r2SCAN predicts that Pd<sub>2</sub>RhS<sub>2</sub> [Ibam, orthorhombic] has a formation energy of -0.31 eV per atom.

r2SCAN gives RhIrAl<sub>4</sub> [C2/m, monoclinic] an interband ε2 (0.5 eV) of 1.4, an interband ε2 (0.75 eV) of 0.89, an interband ε2 (1 eV) of 1.9, an interband ε2 (1.25 eV) of 3.1, an interband ε2 (1.5 eV) of 6.2 and an interband ε2 (2 eV) of 12.

r2SCAN gives LaNiZn<sub>3</sub> [Cmcm, orthorhombic] a resistivity times mean free path along worst axis of 20.3 ×10⁻¹⁶ Ω m².

r2SCAN gives La<sub>2</sub>Rh<sub>2</sub>Zn [C2/c, monoclinic] a colour CIELAB (L*) of 76, a colour CIELAB (a*) of 1, a colour CIELAB (b*) of -1 and a colour CIELAB (C*) of 1.

r2SCAN predicts that CaCuSbSe3 [#11] has an elastic constant (C44) of 14.3 GPa, an elastic constant (C55) of 18.7 GPa, an elastic constant (C66) of 35.1 GPa, an elastic constant (C15) of -6.7 GPa, an elastic constant (C25) of -3.3 GPa and an elastic constant (C35) of -5.7 GPa.

r2SCAN+rVV10 predicts that Cs<sub>5</sub>AgI<sub>4</sub> [I4/mmm, tetragonal] has a mean Bader charge (Cs) of 0.80 e, a mean Bader charge (Ag) of -0.73 e and a mean Bader charge (I) of -0.82 e.

r2SCAN+U+rVV10 predicts that CoSeO3·H2O [P21/c, no. 14] has a hole mass (at 5° from the normal to the ab plane) of 2.0 m_e, a hole mass (at 5° from a) of 4.2 m_e and a hole mass (along b) of 48 m_e.

r2SCAN gives Sr<sub>2</sub>Rh<sub>5</sub>Ga<sub>4</sub> [Fmmm, orthorhombic] a quadrupole coupling size (Ga) of 39.7 MHz and a highest NQR line (Ga) of 21.6 MHz.